DFT results

HSE06 on r2SCAN geometries predicts that an O atom (neighbours Zn at 1.87 Å (which has 4 O), In at 2.04 Å (5 O), In at 2.10 Å (4 O); 2.84 Å from the defect) at interstitial H (charge -1; as H on metal; nearest metals In at 1.7 Å, Ga at 2.8 Å, Ga at 3.5 Å and Zn at 3.7 Å) in amorphous InGaZnO4 with a low mass density of 4.75 g cm⁻³ (remark: such values missed their lab check; a learned potential made the glass; usually not the lowest form at this charge) has a ¹⁷O quadrupole coupling C_Q (eQV_zz/h) of 4.68 MHz and an EFG asymmetry parameter η of 0.27.

HSE06 on r2SCAN geometries predicts that an O atom (bonded to 2 In and 2 Zn at 1.98 to 2.17 Å) in amorphous In-Ga-Zn oxide (In:Ga:Zn = 3:1:2) (defect-free, quenched sample 2) (remark: such values missed their lab check; a learned potential made the glass; the sign means little, as η is near 1) has a ¹⁷O quadrupole coupling C_Q (eQV_zz/h) of 3.23 MHz.

LAK on r2SCAN geometries predicts that an O atom (bonded to 2 Ga and 1 Zn; 2.99 Å from the defect) at an O vacancy holding one H (charge +1; as H on metal; the missing O was bonded to 1 Ga and 3 Zn; nearest metals Ga at 1.7 Å, Zn at 2.1 Å, Zn at 2.1 Å, Zn at 2.3 Å and Ga at 3.0 Å) in amorphous indium gallium zinc oxide with an atomic ratio of In:Ga:Zn = 1:3:2 (remark: such values missed their lab check; a learned potential made the glass) has a ¹⁷O quadrupole coupling C_Q (eQV_zz/h) of 5.23 MHz.

LAK on r2SCAN geometries predicts that an O atom (bonded to 2 In and 1 Ga; 2.37 Å from the defect) at interstitial H (charge -1; as H on metal; nearest metals Ga at 1.6 Å, In at 1.9 Å, Ga at 2.7 Å, In at 2.9 Å and Ga at 3.0 Å) in amorphous In-Ga oxide (In:Ga = 1:1) (remark: such values missed their lab check; a learned potential made the glass; usually not the lowest form at this charge) has a ¹⁷O quadrupole coupling C_Q (eQV_zz/h) of 3.24 MHz.

LAK on r2SCAN geometries predicts that an O atom (bonded to 2 In and 1 Ga at 1.81 to 2.15 Å) in amorphous indium gallium zinc oxide with an atomic ratio of In:Ga:Zn = 4:1:1 (sample 2, generated by quenching, no defect introduced) (remark: such values missed their lab check; a learned potential made the glass) has a ¹⁷O quadrupole coupling C_Q (eQV_zz/h) of 5.51 MHz.

HSE06 on r2SCAN geometries gives an O atom (bonded to 4 In; 3.18 Å from the defect) at an O vacancy (charge 0; the missing O was bonded to 2 In and 2 Zn; nearest metals In at 1.4 Å, Zn at 2.2 Å, Zn at 2.6 Å, Zn at 2.6 Å and In at 2.7 Å) in amorphous indium gallium zinc oxide with an atomic ratio of In:Ga:Zn = 5:1:6 (remark: such values missed their lab check; a learned potential made the glass) a ¹⁷O quadrupole coupling C_Q (eQV_zz/h) of 4.08 MHz.

DFT (r2SCAN) predicts that an O atom (bonded to 1 In, 1 Ga and 2 Zn; 3.37 Å from the defect) at an O vacancy (charge 0; the missing O was bonded to 2 Ga and 1 Zn; nearest metals Ga at 1.5 Å, Ga at 1.6 Å, Zn at 2.1 Å, Zn at 3.4 Å and Ga at 3.5 Å) in amorphous indium gallium zinc oxide with an atomic ratio of In:Ga:Zn = 1:2:1 (remark: such values missed their lab check; a learned potential made the glass; the sign means little, as η is near 1) has a ¹⁷O quadrupole coupling C_Q (eQV_zz/h) of -2.01 MHz and an EFG asymmetry parameter η of 0.95.

DFT (r2SCAN) predicts that an O atom (bonded to 2 Ga and 1 Zn; 3.07 Å from the defect) at an O vacancy holding one H (charge -1; as H on metal; the missing O was bonded to 2 In and 1 Ga; nearest metals Ga at 1.5 Å, In at 1.7 Å, In at 2.3 Å, Ga at 3.8 Å and In at 3.9 Å) in amorphous indium gallium zinc oxide with an atomic ratio of In:Ga:Zn = 2:1:1 (remark: such values missed their lab check; a learned potential made the glass; metals trap two of the electrons, and in HSE06 such forms are almost never as stable as charge +1; the sign means little, as η is near 1) has a ¹⁷O quadrupole coupling C_Q (eQV_zz/h) of 4.77 MHz and an EFG asymmetry parameter η of 1.

DFT (r2SCAN) predicts that an O atom (bonded to 1 In, 1 Ga and 1 Zn; 3.76 Å from the defect) at an O vacancy holding two H (charge +2; as one H on metal and a hydroxyl; the missing O was bonded to 4 In; nearest metals In at 2.1 Å, In at 2.3 Å, In at 2.6 Å, In at 2.6 Å and In at 3.3 Å) in amorphous indium gallium zinc oxide with an atomic ratio of In:Ga:Zn = 4:2:3 (remark: such values missed their lab check; a learned potential made the glass; the sign means little, as η is near 1) has a ¹⁷O quadrupole coupling C_Q (eQV_zz/h) of 4.26 MHz and an EFG asymmetry parameter η of 0.91.

DFT (r2SCAN) gives an O atom (bonded to 2 In and 2 Zn; 2.83 Å from the defect) at an O vacancy holding one H (charge +1; as H on metal; the missing O was bonded to 1 In and 3 Zn; nearest metals Zn at 1.9 Å, Zn at 1.9 Å, Zn at 1.9 Å, In at 2.4 Å and Zn at 3.4 Å) in amorphous In-Ga-Zn oxide (In:Ga:Zn = 1:1:4) (remark: such values missed their lab check; a learned potential made the glass) a ¹⁷O quadrupole coupling C_Q (eQV_zz/h) of -3.49 MHz and an EFG asymmetry parameter η of 0.87.

DFT (r2SCAN) predicts that an O atom (bonded to 4 Zn at 1.92 to 2.06 Å) (the higher in coupling of 2 such) in amorphous oxide of In and Zn in the atomic ratio 1:5 (sample 1, generated by quenching, no defect introduced) (remark: such values missed their lab check; a learned potential made the glass) has a ¹⁷O quadrupole coupling C_Q (eQV_zz/h) of 1.50 MHz and an EFG asymmetry parameter η of 0.21.

DFT (r2SCAN) gives an O atom (bonded to 3 In; 3.31 Å from the defect) at an O vacancy holding one H (charge +1; as H on metal; the missing O was bonded to 3 In and 1 Zn; nearest metals In at 2.0 Å, In at 2.4 Å, In at 2.5 Å, Zn at 2.9 Å and In at 3.4 Å) in amorphous indium gallium zinc oxide with an atomic ratio of In:Ga:Zn = 5:1:3 (remark: such values missed their lab check; a learned potential made the glass; the structure isn't a minimum in HSE06) a ¹⁷O quadrupole coupling C_Q (eQV_zz/h) of 6.41 MHz and an EFG asymmetry parameter η of 0.59.

HSE06 on r2SCAN geometries gives an O atom (bonded to 3 In and 1 Ga at 1.86 to 2.53 Å) in amorphous In-Ga oxide (In:Ga = 3:1) (defect-free, quenched sample 4) (remark: such values missed their lab check; a learned potential made the glass) a ¹⁷O quadrupole coupling C_Q (eQV_zz/h) of 2.00 MHz.

LAK on r2SCAN geometries gives an O atom (bonded to 2 In and 2 Zn at 1.99 to 2.19 Å) in amorphous indium gallium zinc oxide with an atomic ratio of In:Ga:Zn = 3:1:1 (sample 4, generated by quenching, no defect introduced) (remark: such values missed their lab check; a learned potential made the glass) a ¹⁷O quadrupole coupling C_Q (eQV_zz/h) of 1.94 MHz.

r2SCAN with semicore states gives an O atom (bonded to 1 In, 1 Ga and 1 Zn at 1.85 to 2.09 Å) in amorphous In-Ga-Zn oxide (In:Ga:Zn = 1:3:6) (defect-free, quenched sample 1) (remark: such values missed their lab check; a learned potential made the glass) a ¹⁷O quadrupole coupling C_Q (eQV_zz/h) of 4.18 MHz.

DFT (r2SCAN) gives an O atom (bonded to 1 Ga and 2 Zn; 2.83 Å from the defect) at an O vacancy holding one H (charge +1; as H on metal; the missing O was bonded to 2 In and 2 Zn; nearest metals Zn at 1.9 Å, In at 2.1 Å, In at 2.5 Å, Zn at 3.0 Å and Ga at 3.4 Å) in amorphous In-Ga-Zn oxide (In:Ga:Zn = 1:1:2) (remark: such values missed their lab check; a learned potential made the glass) a ¹⁷O quadrupole coupling C_Q (eQV_zz/h) of 4.65 MHz and an EFG asymmetry parameter η of 0.58.